* Pmn21 Cu3PSe4(010) on P-3m1 HfSe2(0001): r²SCAN+rVV10 with HSE06 band edges valence offset (film less substrate) 0.37 eV, conduction offset (film less substrate) 0.44 eV
* Fm-3m MnSe(100) on I-42d ZnSnP2(110): r²SCAN+rVV10 work of separation 0.82 J/m², shortest distance across 2.51 Å, interface dipole -0.66 eV
* AuSn4(001)/hexagonal BN(0001) Schottky contact: r²SCAN+rVV10 with HSE06 band edges (remark: this method failed a lab check: a barrier's change between two metals on one substrate) electron barrier 2.97 eV, hole barrier 2.55 eV
* InAs/Al0.5625Ga0.4375As0.25Sb0.75 on InAs(001): HSE06 + SOC electron barrier from the first layer into the second 1.215 eV, hole barrier from the first layer into the second -0.300 eV, computed first layer's gap 0.300 eV, computed second layer's gap 1.214 eV
* NdSe(100)/HgCdTe2(001) [zincblende (100)] interface: r²SCAN+rVV10 shortest distance across 3.07 Å, interface dipole -1.30 eV
* ScGe2(010)/hexagonal Si3N4(10-10) Schottky contact: r²SCAN+rVV10 with HSE06 band edges (remark: this method failed a lab check: a barrier's change between two metals on one substrate) electron barrier 3.26 eV, hole barrier 2.53 eV
* In0.6La0.4O1.5/GaN stack: dielectric-dependent PBE0 (remark: a learned potential made the glass) computed insulator gap 3.567 eV
* R-3m Bi(01-12) on P42/mnm ZnF2(100): r²SCAN+rVV10 (remark: this method failed a lab check: work of separation) work of separation 0.31 J/m²
* amorphous SiO2/largely crystalline HfO2 with an oxide layer of Ta, at 10.9×10¹⁴ cations/cm²: r²SCAN with HSE06's opening (remark: a learned potential made the glass; this method failed its lab check) computed slab gap 4.536 eV
* Cu2GeS3(010)/SiC2N4(110) interface: r²SCAN+rVV10 work of separation 0.69 J/m², shortest distance across 1.87 Å, interface dipole -1.08 eV
* Ag(100)/LuN(100) interface: r²SCAN+rVV10 shortest distance across 2.48 Å, interface dipole 1.47 eV
* CaGa on amorphous SiO2: DFT-r2SCAN (remark: a learned potential made the glass) effective work function 3.030 eV, work function of the parted electrode 2.637 eV, unrelaxed work of separation 2.372 J/m²